First-principles data

crystal  system  functional  remark  result
SiH3Cl* → SiH3* + Cl* step on Co/Si-terminated CoSi(100) carrying 3.2 preadsorbed N,N'-dimethylacetamidinate (Me-amd) ligands per nm²  1.56 nm² cell, Me-amd: N,N'-dimethylacetamidinate  RPBE//rev-vdW-DF2  the layer has a lower arrangement that the search missed  apparent activation energy relative to the gas-phase reactant 1.82 eV
N2H4 on fluorinated β-Ga2O3(010) (2.9 terminal F and 8.7 bridging F per nm²)  intact molecule, surface coverage 0.73 nm^-2  r2SCAN+rVV10  not checked against measurements; the surface is metastable, as it has a lower form; a bond of the surface opens  adsorption energy, defined as E(adsorbate/surface) − E(surface) − E(free adsorbate) -2.32 eV
α-arsenic triselenide  Be_As, site 4e (3 × Se, mean bond length 2.42 Å)  HSE06  a further charge may be stable; not checked against measurements  upper limit of the stable charge-state range 1 e; lowest thermodynamically stable charge state -1 e
amorphous form of In2O3  In atom (bonded to 5 O; 2.33 Å from the defect) at an O vacancy with one H 3.3 Å away (charge -1; as H on metal; the missing O was bonded to 3 In; the metals nearest to the vacant site are In at 1.4 Å, In at 1.9 Å, In at 2.3 Å, In at 3.1 Å and In at 3.8 Å)  HSE06 on r2SCAN geometries  such values missed their lab check, which had only other elements; a learned potential made the glass; metals trap two of the electrons, and in HSE06 such forms are almost never as stable as charge +1  ¹¹⁵In C_Q -242 MHz